{"formula": "wurtzite ZnO", "sg": "P63mc", "case": "Si on Zn's site next to interstitial H, net spin 1 μB at charge +2 and 0 μB at charge +1", "xc": "HISS", "remark": "one charge is never the lowest (negative U); the pair isn't bound at some charges; such values missed their lab check", "vertical emission energy if radiative (electron capture at charge +2) [eV]": 0.28, "vertical photoionization energy (hole release from charge +2) [eV]": 3.18}
{"formula": "normal spinel magnesium aluminium oxide", "case": "Ba_Al", "xc": "DFT-HSE06", "remark": "a lower state may be missing; not checked against measurements", "emission width at 300 K (electron capture at charge 0) [eV]": 0.72}
{"formula": "solid Ce(C13H32N3Si2)2(C6H16NSi) (C13H32N3Si2 has SMILES CC(C)N=C([N-]C(C)C)N([Si](C)(C)C)[Si](C)(C)C, C6H16NSi has SMILES CC(C)[N-][Si](C)(C)C)", "case": "molecular crystal, space group P21/c, 4 formula units per primitive cell", "xc": "rev-vdW-DF2", "remark": "this method missed its lab check on differences between like compounds; this functional's sublimation energies depend on the pseudopotentials", "static sublimation energy (no vibrations) [kJ/mol]": 180.1, "sublimation enthalpy at 298 K (estimated as the static energy minus 2RT) [kJ/mol]": 175.1, "energy to separate the crystal into unrelaxed molecules [kJ/mol]": 191.7, "energy change of a free molecule on relaxing from its shape in the crystal [kJ/mol]": -11.6}
{"formula": "amorphous Ga2O3", "case": "O atom (bonded to 3 Ga at 1.83 to 2.01 Å) (the highest in coupling of 5 such), defect-free, quenched sample 6", "xc": "r2SCAN with semicore states", "remark": "such values missed their lab check; a learned potential made the glass", "quadrupole coupling C_Q of ¹⁷O [MHz]": 6.34}
{"formula": "oxygen vacancy (V_O) close to the interface between amorphous La2O3 and amorphous HfO2", "case": "2.3 Å into the amorphous La2O3 from interface 1, at a site bonded to 4 La", "xc": "HISS", "remark": "one site in one model; a metastable level in HSE06; includes a wider rearrangement of the stack; the same calculation in HSE06 missed its lab check", "transition level above valence band of amorphous La2O3 (+1/0) [eV]": 4.30}
{"formula": "a shorted capacitor of polar (Pca21) HfO2 (001) between Si-ended NiSi2(001) electrodes", "case": "8 cation planes thick, fluorite-type NiSi2 strained to fit the film, abrupt single-domain model, polarization counted from cubic fluorite", "xc": "PBEsol with a finer k-mesh on r2SCAN+rVV10 geometries", "remark": "the same calculation in r2SCAN+rVV10 missed its lab check; the electrode is strained by up to 6.7%; an electrode reconstructed; includes any change in the interface's bonding", "change in the electron barrier on polarization switching (pointing away from the electrode minus toward it) [eV]": 0.14}
{"formula": "otherwise H-terminated diamond (110) surface", "case": "reaction C2H4(g) → C2H4* (addition to dangling bonds; one C atom bonds to each site) at two top atoms that face each other across a trough (bare C and bare C), 1.07 nm² cell", "xc": "ωB97M-V//r2SCAN+rVV10", "remark": "r2SCAN+rVV10 missed its lab check on barriers", "activation barrier (from the adsorbed state) [eV]": 0.48, "transition-state energy (relative to the separated reactants) [eV]": 0.26, "reverse barrier [eV]": 4.40, "overall barrier (largest rise from any state to a later one) [eV]": 0.48}
{"formula": "OsAl", "sg": "Pm-3m, no. 221", "case": "unsupported 1.82-nm-thick nanosheet with (111) faces, made, 21 atomic layers, both faces Al-terminated, 300 K, current along [1-21]", "xc": "PBEsol on rescaled r2SCAN geometries", "remark": "not checked against measurements", "ballistic conductance per width (Fermi level shifted by -0.2 eV) [G₀/nm]": 21.2, "ballistic conductance per width (Fermi level shifted by -0.1 eV) [G₀/nm]": 20.2, "ballistic conductance per width (Fermi level shifted by +0.1 eV) [G₀/nm]": 18.8, "ballistic conductance per width (Fermi level shifted by +0.2 eV) [G₀/nm]": 17.4}